compound	space group	case	method	IP [eV]
magnesium ruthenium oxide (MgRu₂O₈)	P1	(112) face, terminated by half a plane of O over O, from the bulk band edges	r²SCAN+rVV10	6.50
alpha-calcium dihydride	-	(101) face, terminated by CaH over H, from the bulk band edges	r2SCAN meta-GGA	4.49
yttrium scandium sulfide (YScS₃)	Pnma	(001) face, terminated by 2 S over S, from the bulk band edges	r2SCAN meta-GGA	6.26
fluorite plutonia	-	(110) face, terminated by PuO₂ over PuO₂, from the bulk band edges	r2SCAN meta-GGA	4.46